Computed values

Within r2SCAN+rVV10, the reaction Si-H + H2 → Si-H + H2 of one molecule with one Si-H bond in hydrogenated a-SiCN containing 21 atom % H (Si46N32C26H28 supercell) (at one 1.47 Å bond picked for a low transition state, with the attacked Si bonded to 1 H, 2 N and 1 C, and the leaving H to 1 Si, with the molecule beside it, before it reacts) (remark: the glass is a bond-switching model) is found to have a leaving-group distance d(Si–H_lg) at the attacked Si of 1.47 Å, a distance between the attacked Si and the attacking H of the molecule of 2.43 Å, a distance between the molecule's attacking and transferred hydrogen atoms of 0.74 Å and an internuclear distance r between the leaving and transferred H atoms of 2.29 Å.